compound; symmetry; case; theory; remark; result
rhombohedral Ca2SrTeO6; R-3; F replacing O (F(O)), 1 out of 18; DFT-HSE06; -; "theoretical widest gap near the Fermi level 2.269 eV; theoretical gap between filled and empty levels 1.675 eV; net spin moment of the cell 1 μB; largest spin moment on one atom 0.148 μB"
orthorhombic Mo2TiHfN2; Imma; -; DFT (LDA); doubtful: it includes the strain energy of another functional's geometry; energy of mixing from HfMoN and TiMoN in the P4/nmm structure 17.68 meV/atom
tetragonal CrBr2; P42/mnm; -; vdW-DF2; -; magnetic moment 1.33 μB/atom
rhombohedral HgK2Cs2Sb2; R-3m; -; DFT-PBEsol; -; formation energy -0.44 eV/atom